DFT results

Formula	Functional	Remark	Result
film of InP (100) on LiRhO$_2$ (10$\bar{1}$4)	r²SCAN+rVV10	-	work of separation per unit area 1.56 J m⁻²; shortest nearest-neighbour distance across the interface 2.25 Å; potential step due to the interface dipole 0.25 eV
film of Sb (01$\bar{1}$5) on GaF$_3$ (0001)	r²SCAN+rVV10	-	shortest nearest-neighbour distance across the interface 2.58 Å; potential step due to the interface dipole -3.47 eV
Rh (001)/CaTiO$_3$ (100) (orthorhombic perovskite structure) interface	r²SCAN+rVV10	-	interface distance d$_{int}$ 1.83 Å
MoN (11$\bar{2}$0) contact to Ag$_2$SO$_4$ (001)	r²SCAN+rVV10 with HSE06 band edges	this method failed a lab check: a barrier's change between two metals on one substrate	φ$_{Bn}$ 0.94 eV; φ$_{Bp}$ 2.22 eV
YRh on an InGaAs$_2$ (001) substrate	r²SCAN	-	interface energy -0.37 J m⁻²
Cmcm FeAl6(001) on R-3m GeSb2Te4(0001)	r²SCAN+rVV10	this method failed a lab check: work of separation	work of separation per unit area 1.07 J m⁻²
I4/mmm Ba4As2O(110) on P63/m Sr3GaN3(10-11)	r²SCAN+rVV10	-	work of separation per unit area 1.28 J m⁻²; shortest nearest-neighbour distance across the interface 2.58 Å; potential step due to the interface dipole 0.29 eV
BaTiO$_3$/SrZrO$_3$ interface grown on Y$_{0.5}$Bi$_{0.5}$Al$_{0.25}$Lu$_{0.75}$O$_3$(001)	a dielectric-dependent hybrid+SOC	-	ΔE$_v$ (BaTiO$_3$ relative to SrZrO$_3$) 0.895 eV; calculated E$_g$(BaTiO$_3$) 3.148 eV; calculated E$_g$(SrZrO$_3$) 5.880 eV